Q: What does r2SCAN meta-GGA give for AgCu2Al3 intermetallic (space group P2/m, no. 10)?
A: The shortest distance between two atoms is 2.588 Å.

Task: estimate the DFT (PBE) result for the vanadium rhenium silicide VReSi4 (space group C2/m, no. 12).
Answer: shortest distance between two atoms 2.534 Å

Task: estimate the DFT (PBE) result for CsVAs2Te7 (space group C2).
Answer: shortest distance between two atoms 2.606 Å

Q: What does DFT (PBEsol) give for ordered Zr0.5Ti0.5O2 (space group C2/m, no. 12)?
A: The shortest distance between two atoms is 1.920 Å.

Task: estimate the DFT (PBE) result for ordered Ga0.4Al0.6As0.4Sb0.6 (space group Cm, no. 8).
Answer: shortest distance between two atoms 2.491 Å

Task: estimate the DFT (PBE) result for W2Mo5 intermetallic (space group C2/m, no. 12).
Answer: shortest distance between two atoms 2.739 Å

Task: estimate the DFT (PBEsol) result for InGaSb2 (space group Cm).
Answer: shortest distance between two atoms 2.815 Å

Q: What does DFT (PBEsol) give for ordered Cd0.25Zn0.75O (space group Cm, no. 8)?
A: The shortest distance between two atoms is 1.945 Å.

Task: estimate the DFT (PBE) result for NiCuAl2 intermetallic (space group Cm, no. 8).
Answer: shortest distance between two atoms 2.482 Å

Task: estimate the DFT (PBE) result for ordered Ga0.75Al0.25As (space group Cm, no. 8).
Answer: shortest distance between two atoms 2.483 Å

Q: What does DFT (PBE) give for KLaAl8 intermetallic (space group C2/m, no. 12)?
A: The shortest distance between two atoms is 2.619 Å.

Task: estimate the r2SCAN meta-GGA result for MgCd2C3N6 (space group C2/m).
Answer: shortest distance between two atoms 1.229 Å

Task: estimate the DFT (PBEsol) result for Cu2IN (space group C2, no. 5).
Answer: shortest distance between two atoms 1.835 Å

Task: estimate the DFT (PBE) result for Cd3ZnO4 (space group C2/m).
Answer: shortest distance between two atoms 2.231 Å

Q: What does DFT (PBE) give for monoclinic Cu2GeS3 (space group Cc, no. 9)?
A: The shortest distance between two atoms is 2.249 Å.

Q: What does DFT (PBEsol) give for PtNi6 intermetallic (space group C2/m, no. 12)?
A: The shortest distance between two atoms is 2.419 Å.

Q: What does DFT (PBEsol) give for InAl6 intermetallic (space group C2/m, no. 12)?
A: The shortest distance between two atoms is 2.822 Å.

Q: What does DFT (PBEsol) give for ordered In0.4Ga0.6As (space group C2, no. 5)?
A: The shortest distance between two atoms is 2.464 Å.

Task: estimate the DFT (PBEsol) result for ordered Rb0.5Li0.5F (space group C2/c, no. 15).
Answer: shortest distance between two atoms 1.807 Å

Q: What does DFT (PBE) give for SnGe2Te3 (space group Cm)?
A: The shortest distance between two atoms is 2.847 Å.

Q: What does DFT (PBEsol) give for ordered GeS0.2Te0.8 (space group Cm, no. 8)?
A: The shortest distance between two atoms is 2.485 Å.

Task: estimate the DFT (PBE) result for the copper indium aluminum oxide Cu3In2AlO6 (space group C2/m, no. 12).
Answer: shortest distance between two atoms 1.848 Å

Q: What does DFT (PBEsol) give for the bismuth antimonide BiSb (space group P2/c, no. 13)?
A: The shortest distance between two atoms is 2.929 Å.

Task: estimate the DFT (PBEsol) result for Ge4Si2Ta3 (space group C2, no. 5).
Answer: shortest distance between two atoms 2.593 Å